Au2ZnSiO4 (P-3m1) | SCAN (remark: doubtful) | density of states within about 0.4 eV of the Fermi level: 0.544 states/eV per atom
rhombohedral In₄GaAs₄Sb (R3m) | PET-OMAD-S (machine-learned potential) (remark: without LO-TO splitting) | highest zone-center phonon frequency: 241 cm⁻¹